compound	case	theory	remark	frozen-atom removal energy (to take neutral HfBr2 far away with every atom frozen) [eV]
(1̄11) facet of monoclinic HfO₂, bare before replacement of O by 2 Br at 5.3 nm⁻²	recoil ejection of HfBr2 from the surface, collective outward-normal kick to HfBr₂, 3 Hf-Br and 1 Hf-O surface bonds, Hf 2.07 Å below the highest atom, 1.31 nm² cell, 0 K	PBEsol on r2SCAN geometries	not checked against measurements	11.12